Task: estimate the r2SCAN meta-GGA result for orthorhombic AcMgH5 (actinium magnesium hydride) (Cmcm).
Answer: energy spacing of the two uppermost valence bands 0.10 eV

Task: estimate the r2SCAN meta-GGA result for monoclinic Mg2Si2As3P (C2).
Answer: energy spacing of the two uppermost valence bands 0.22 eV